At the r2SCAN level, Co₂FeHf₄ (space group #166) shows a mean net atomic charge of Hf from Bader analysis of 1.24 e, a mean net atomic charge of Fe from Bader analysis of -1.23 e and a mean net atomic charge of Co from Bader analysis of -1.86 e. According to r2SCAN, Sn₇Ir₃ (space group #229) has a mean net atomic charge of Ir from Bader analysis of -1.29 e and a mean net atomic charge of Sn from Bader analysis of 0.55 e.